DFT results

crystal	system	theory	remark	result
a-In-Zn-O (cation ratio In:Zn = 1:1)	O atom (bonded to 1 In and 3 Zn; to 1 In and 4 Zn without the defect; 3.95 Å from the defect) at interstitial H (charge +1; as a hydroxyl; nearest metals Zn at 2.4 Å, In at 2.5 Å, Zn at 2.6 Å, In at 2.7 Å and Zn at 2.7 Å)	r2SCAN meta-GGA	not checked against measurements; a learned potential made the glass; includes a lasting rearrangement of the glass; without the cell's charged background, about 0.2 eV higher per unit of positive charge; with the core hole its sign may differ	initial-state O 1s binding-energy shift (relative to its element's mean in the defect-free film) -0.29 eV; initial-state O 1s binding-energy shift (relative to the same atom without the defect) 0.07 eV
zinc-blende silicon carbide	vanadium substituting for C, charge +3, V relaxed off the site, like an interstitial beside a vacancy	HSE06 hybrid DFT	-	distance from V to C (the 3 nearest C among the neighbors of V and of its starting site) 1.99 Å; stretching force constant between V and C (the 3 nearest C among the neighbors of V and of its starting site) 9.9 eV/Å²; distance from V to Si (the 3 nearest Si among the neighbors of V and of its starting site) 2.26 Å; stretching force constant between V and Si (the 3 nearest Si among the neighbors of V and of its starting site) 14.1 eV/Å²; distance from V to Si (the 4th nearest Si among the neighbors of V and of its starting site) 3.48 Å; stretching force constant between V and Si (the 4th nearest Si among the neighbors of V and of its starting site) -1.5 eV/Å²
wurtzite AlN alloyed with Ca and Ge at 12.5% and 12.5% of the cation sites, respectively	stress-free, one quasi-random Al36Ca6Ge6N48 cell	DFT (PBEsol)	-	static permittivity perpendicular to c (at fixed strain) 9.44; static permittivity along c (at fixed strain) 10.62
Cl⁺ fragment ion production via e⁻ + TiCl4(OH2) → TiCl3(OH2) + Cl⁺ + 2e⁻ in the gas phase	-	r²SCAN-D4//ωB97X-D3(BJ)	not checked against measurements	thermochemical threshold energy at 0 K 16.69 eV
amorphous InGaZnO4 with 6.9 OH groups per square nanometer	reaction O-Hf(NMe2)3* + H2O → O-Hf(NMe2)2(OH)* + HNMe2 (co-reactant's ligand exchange; following O-H* + Hf(NMe2)4 → O-Hf(NMe2)3* + HNMe2; the grafted Hf is bonded to one O and one OH of the surface), 1.16 nm² cell	r²SCAN+rVV10	not checked against measurements; one patch of a glass that a learned potential made	adsorption energy before reaction (negative if bound) -1.08 eV; reaction energy (from the separated reactants to the separated products, at the best site found) -1.04 eV
2H-molybdenum disulphide	Er substituting for Mo (Er_Mo)	G0W0 from r²SCAN + r²SCAN+rVV10 relaxation energies	the carriers may be the host's own; not converged with the cell's size; not checked against measurements; 4f levels left out	transition level above valence band (-1/-2) 0.86 eV
atomic Cl adsorbed on Al/Sc-terminated Al3Sc(111)	-	RPBE//rev-vdW-DF2	the same calculation in rev-vdW-DF2 missed its lab check	adsorption energy (negative if bound) -3.52 eV; formation energy (against HCl(g) and H2(g)) -1.32 eV
HfO2 (monoclinic, (001) orientation) on SiO2 (amorphous)	Hf atom (bonded to 6 O at 2.02 to 2.22 Å; 2.4 Å from the defect's centre; 1.5 Å into the monoclinic HfO2 from the interface) at an O vacancy (charge -1; spin moment 1 μB; 0.2 Å into the monoclinic HfO2 from the interface) in a stack	r²SCAN ΔSCF on HSE06 geometries	atoms' shifts narrowly missed their lab check; one small model of the interface; the mean of any spin-split line; the frozen core made Hf's shifts 21% too large in test molecules	core-level Hf 4f binding-energy shift (relative to the mean line inside the monoclinic HfO2 without the defect) -1.14 eV
a-In-Ga-O (cation ratio In:Ga = 1:2)	O atom (bonded to 3 Ga; 2.29 Å from the defect) at an O vacancy holding two H (charge 0; as two H on metals; the missing O was bonded to 4 Ga; nearest metals Ga at 1.6 Å, Ga at 2.1 Å, Ga at 2.3 Å, Ga at 2.3 Å and Ga at 3.2 Å)	LAK on r²SCAN geometries	such values missed their lab check; a learned potential made the glass	quadrupole coupling C_Q of ¹⁷O 5.13 MHz
interface between SiO2 and Si(001) in model 2	Si dangling bond (backed by three Si, a centre of the Pb family) near the interface, 1.2 Å into the Si from interface 2, total charge 0, reaction: Si-H + H′2 → Si-H′ + HH′	HISS	one path at one site in one model; the reactants have a lower arrangement; the same calculation in HSE06 missed its lab check	energy of the initial state relative to the neutral passivated site alone and H2 in the gas 0.43 eV
fluorinated silicate glass (SiOF) containing 7 at.% F (Si36F8O68 cell)	reaction Si-F + H2 → Si-H + HF of one molecule with one Si-F bond, at one 1.58 Å bond picked for a low product, with the attacked Si bonded to 1 F and 3 O, and the leaving F to 1 Si	PBE0-D3(BJ) on r²SCAN+rVV10 geometries	the glass is a bond-switching model	computed gap of the cell at Γ (before the molecule comes) 8.46 eV; computed gap of the cell at Γ (with the molecule beside it, before it reacts) 8.50 eV; computed gap of the cell at Γ (at the transition state) 8.30 eV; computed gap of the cell at Γ (in the product) 8.39 eV
gas-phase dissociation MoCl(NCMe)⁻ → Mo(NCMe)⁻ + Cl	NCMe: acetonitrile	ωB97M-V//ωB97X-D3(BJ)	not checked against measurements; spin-contaminated; a ground state's spin is unsure	dissociation energy at 0 K 4.66 eV
CHCC* dissociation into CH* and C2* on the Al/Rh-terminated RhAl(110) surface	-	r²SCAN+rVV10//rev-vdW-DF2	not checked against measurements	reaction energy (each species adsorbed separately) 0.10 eV
the reaction IrCl(CO)3* + H* → Ir(CO)3* + HCl* on Si-terminated IrSi(011) (axes b < a < c)	-	rev-vdW-DF2	this method missed its lab check; the barrier may be too low, as DFT didn't follow the whole path; a much lower path may exist	activation barrier from the separately adsorbed reactants 1.34 eV
gaseous SiMe3(acac)	name: (acetylacetonato)trimethylsilane	ωB97M-V//ωB97X-D3(BJ)	not checked against measurements	vertical ionization energy 8.72 eV; adiabatic ionization energy (the cation is in loosely held pieces) 7.19 eV; adiabatic electron affinity 0.27 eV; anion vertical detachment energy 0.91 eV
Ti in place of one Co atom 4.0 Å below the ferromagnetic Co(0001) surface	-	BEEF-vdW on rescaled rev-vdW-DF2 geometries	the same calculation in rev-vdW-DF2 missed its lab check on pure metals	substitution energy (Ti taken from solid Ti, Co returned to ferromagnetic solid Co) -0.51 eV
pristine (111) facet of Cu	ordered monolayer of the alkyne C12H5F17 (R-C≡CH → RCC* + ½ H2, R = 1H,1H,2H,2H-perfluorodecyl), 2.6 molecules per nm², 1 per cell	optB88-vdW on rev-vdW-DF2 geometries	not checked against measurements; noisy by about 0.05 eV	work function of the uncoated surface 5.09 eV
aqueous reaction CH3C(O)OOH + H13FSi9 (SMILES F[Si]12[SiH2][SiH]3[SiH2][SiH]([SiH2][SiH]1[SiH2]3)[SiH2]2) → CH3COOH + H13FOSi9 (SMILES F[Si]12O[SiH2][SiH]3[SiH2][SiH]([SiH2][SiH]1[SiH2]3)[SiH2]2)	undissociated molecules at 1 mol/L in pure water, no explicit solvent	PBE0-D3(BJ)/SMD//B3LYP-D4	checked against only a few measurements	Gibbs energy of reaction at 25 °C -483.0 kJ/mol
Be-doped rocksalt Al0.67Sc0.33N with 18.8% cation substitution and charge-compensating vacancies on 6.25% of the nitrogen sites	stress-free, one quasi-random Al23Sc16Be9N45 cell	r²SCAN+rVV10	this method missed its lab check	energy relative to the wurtzite phase 75.1 meV per formula unit
P substituting for Ru at the metastable form of the coincidence interface of RuAl(110) with O-terminated α-quartz SiO2(0001)	one solute atom per 1.26 nm², matched at 10:6 surface cells, rotated by 0°, SiO2 strained by 1.1% and -1%	r2SCAN meta-GGA	not checked against measurements; an idealized interface, with no sites tried inside the SiO2; the partner has distorted; the clean interface may be only metastable; the host has moments that may be an artifact; the interface was relaxed in a higher electronic state; the conductor would break within itself first; the fracture surfaces are metastable; the bare oxygen-rich face may have a lower form	free-surface segregation energy from a substitutional site in bulk RuAl (negative if bound) (solute on the RuAl fracture surface) -3.92 eV
Al(CH3)Cl2* dissociation into AlCl2* and CH3* on the Al/Ir-terminated IrAl(110) surface	-	r²SCAN+rVV10//rev-vdW-DF2	the same calculation in rev-vdW-DF2 missed its lab check; an earlier saddle may be higher; only an estimate, as no saddle converged	activation barrier from the adsorbed reactant 0.03 eV; energy of the transition state relative to the gas-phase reactant -2.13 eV
aqueous Si(OH)3-OB(OH)2 + H2O reaction (Si-O cleavage, borosilicate glass cluster model)	3 further explicit waters, in pure water, associative path	ωB97M-V/SMD//B3LYP-D4	this method missed its lab check	gas-phase electronic part of the Gibbs energy barrier at 25 °C 20.5 kJ/mol; continuum solvation part of the Gibbs energy barrier at 25 °C -5.3 kJ/mol; zero-point part of the Gibbs energy barrier at 25 °C 9.6 kJ/mol; thermal enthalpy part of the Gibbs energy barrier at 25 °C -8.0 kJ/mol; entropic (-TΔS) part of the Gibbs energy barrier at 25 °C 61.1 kJ/mol
layered hexagonal phase of GaN containing lithium at 8.33% and niobium at 8.33% of the cation sites, constrained to stay flat	stress-free, one quasi-random Ga40Li4Nb4N48 cell	r²SCAN+rVV10	not checked against measurements	energy relative to the wurtzite phase 263.6 meV per formula unit
tetragonal P42/nmc Hf0.5Zr0.5O2 with La substituting 6.25% of the cation sites and charge-compensating vacancies on 1.56% of the O sites	clamped to the polar phase's (001) plane at -2% biaxial strain, in its own lowest orientation, one quasi-random Hf15Zr15La2O63 cell	r²SCAN+rVV10	-	effective coordination number of La 7.2; mean bond length of La 2.404 Å; effective coordination number of Hf 6.5; mean bond length of Hf 2.119 Å; effective coordination number of Zr 6.9; mean bond length of Zr 2.151 Å
Br in place of one Si atom 5.0 Å below the Ni/Si-terminated NiSi(010) surface	axes b < a < c	BEEF-vdW on rescaled rev-vdW-DF2 geometries	the same calculation in rev-vdW-DF2 missed its lab check on pure metals	substitution energy (Br taken from gaseous HBr minus ½ H2, Si returned to solid Si) 3.40 eV
HCl adsorbed on aminated monoclinic HfO2(001), with 3.8 bridging NH2 and 3.8 bridging OH per nm²	coverage 0.95 per nm², reacted: split into Cl (on Hf) and H (on O), 1 Cl-H bond opened	rev-vdW-DF2//r²SCAN+rVV10	not checked against measurements; the surface is metastable, as it has a lower form; other products may be lower	reactive adsorption energy from the gas (negative if exothermic) -1.20 eV
(21-31) twin boundary in hcp osmium	-	RPBE	the same calculation in r2SCAN missed its lab check	grain boundary energy 2.168 J/m²
amorphous TiO2 surface bearing 4.1 OH groups per nm²	reaction MoOCl4 → MoOCl3* + Cl*, 1.46 nm² cell, gas at 10 Pa	transition-state theory on rev-vdW-DF2//r²SCAN+rVV10	this method missed its lab check on sticking probabilities; a lower path may exist; one patch of a glass that a learned potential made; the product can fall back, so it assumes a further step that takes 1 s	log10 of the net rate per site in s⁻¹, ignoring competing reactions (150 °C) 0.4; log10 of the net rate per site in s⁻¹, ignoring competing reactions (250 °C) -2.5; log10 of the net rate per site in s⁻¹, ignoring competing reactions (350 °C) -4.4; log10 of the net rate per site in s⁻¹, ignoring competing reactions (450 °C) -5.7
wurtzite AlN with Mg on 12.5% of the cation sites and Sn on 12.5% of the cation sites	stress-free, one quasi-random Al36Mg6Sn6N48 cell, lowest unconstrained path found for polarization reversal in 48 formula units	DFT-LDA	not checked against measurements	switching barrier 75.8 meV per formula unit
tetragonal P42/nmc phase of Hf0.5Zr0.5O2 with Si on 6.25% of the cation sublattice and charge-uncompensated vacancies on 1.56% of the O sublattice	stress-free, one quasi-random Hf15Zr15Si2O63 cell	DFT (PBEsol)	not checked against measurements; the tetragonal cell is distorted, and is tetragonal only on average	shortest edge of the pseudocubic cell 5.028 Å; middle edge of the pseudocubic cell 5.050 Å; longest edge of the pseudocubic cell 5.179 Å
zinc-blende boron nitride	P substituting for B (P_B), charge +2, no free-carrier scattering, 1e20 defects/cm³, 300 K, relaxation-time approximation	r²SCAN + T-matrix and Boltzmann transport	this method missed its lab check on dopants that give free carriers; the defect's scattering is probably a little low	phonon frequency (below which 50% of the heat is carried) 7.5 THz; phonon mean free path (below which 50% of the heat is carried) 380 nm
AlF2 on the Al-terminated (110) surface of Al3Ta	-	RPBE//rev-vdW-DF2	the same calculation in rev-vdW-DF2 missed its lab check	formation energy (against Al(s), HF(g) and H2(g)) -3.12 eV